Computed values

Task: estimate the DFT (r2SCAN) result for In3PtIr2Mg3 (P-62m).
Answer: DOS at EF 0.42 per eV per atom

Task: estimate the DFT (r2SCAN) result for V2Ru3In (P4/mmm).
Answer: In 5p PDOS per atom integrated over occupied states 2.2 and mean energy of the filled indium 5p states measured from the Fermi level -4.15 eV

Q: What does DFT (r2SCAN) give for GaCoZr3 (C2/m)?
A: The average Bader charge of Zr is 1.06 e, the average Bader charge of Co is -1.72 e and the average Bader charge of Ga is -1.45 e.

Q: What does r2SCAN+rVV10 give for In2Sr3As4 (C2/c)?
A: The band gap pressure coefficient is 39.9 meV/GPa, the calculated band gap volume deformation potential is -1.78 eV, the calculated aV (lowest direct gap) is -1.78 eV and the bulk modulus −V(∂P/∂V) is 44.7 GPa.

Q: What does DFT (r2SCAN) give for In4Ag2Zr3 (C2/m)?
A: The DOS at EF is 0.41 per eV per atom.

Q: What does DFT (r2SCAN) give for Al3ZnLa2 (P63/mmc)?
A: The product of resistivity and electron mean free path along the least favourable axis is 28.7 ×10⁻¹⁶ Ω m².

Task: estimate the DFT (r2SCAN) result for Sn2Ag4MgSr (R-3m).
Answer: ε″ (interband, 3 eV) 17 and ε″ (interband, 5 eV) 2.7

Task: estimate the hybrid DFT (HSE06) result for low clinoferrosilite (FeSiO3).
Answer: calculated direct gap Eg^dir 3.25 eV

Task: estimate the DFT (r2SCAN) result for GaZn2Mg2 (Immm).
Answer: absolute value of the nuclear quadrupole coupling constant of zinc 7.73 MHz, highest zero-field quadrupole resonance frequency of the Zn nuclei 2.31 MHz, Ga-site Vzz 8.37 ×10²¹ V/m², asymmetry parameter η of the Ga EFG tensor 0.55, absolute value of the nuclear quadrupole coupling constant of gallium 34.6 MHz and highest zero-field quadrupole resonance frequency of the Ga nuclei 18.2 MHz

Q: What does DFT (r2SCAN) give for Hf2As2O12S (Cc)?
A: The NN S–O separation is 1.47 Å, the NN As–O separation is 1.67 Å and the NN Hf–O separation is 2.00 Å.

Task: estimate the hybrid DFT (HSE06) result for chalcopyrite SnBeP2.
Answer: calculated band-gap energy 1.64 eV

Task: estimate the r2SCAN+rVV10 result for erniggliite (SnTl2As2S6).
Answer: effective mass of conduction electrons within the a–b plane 0.33 m0 and effective electron mass in the c direction 0.59 m0